| Crystal | Space group | System | Method | Result |
|---|---|---|---|---|
| Pb6GeSn5 | No. 156 | - | HSE06 | theoretical E_gap 0.00 eV |
| SrSeO4 | No. 88 | biaxially strained by -0.75% in the (001) plane | HSE06+BSE | lowest direct exciton binding energy 1.733 eV; refractive index at 589 nm including excitonic effects 1.814 |